O$_{6}$PbRaS (space group P312, #149) | GGA-PBEsol | cell volume per atom: 15 Å3/atom